Computed values

[optB88-vdW//rev-vdW-DF2] reaction Ru(CH2CHCH2)2(cod)* + O* → Ru(CH2CHCH2)2* + cyclo[CH(O)CH2CH2CHCHCH2CH2CH]* on Ru(0001), cod: 1,5-cyclooctadiene (remark: the same calculation in rev-vdW-DF2 missed its lab check; only an estimate, as no saddle converged): activation energy relative to the separately adsorbed reactants = 1.89 eV
[RPBE//rev-vdW-DF2] Langmuir–Hinshelwood step Al(CH3)3Br* + MoO2Br* → Al(CH3)2Br* + MoO2(CH3)Br* on Mo(321) (remark: the program warned about an electronic state; close to its periodic image, so may depend on the cell's size; the path may rise further; only an estimate, as no saddle converged; further bonds break past the saddle): activation energy relative to the separately adsorbed reactants = 0.38 eV